hafnium diselenide, 2D sheet, uniaxial strain of +0.8% in the sheet plane, transverse to the shortest primitive vector / DFT (PBEsol) / ionization potential (IP) 5.5 eV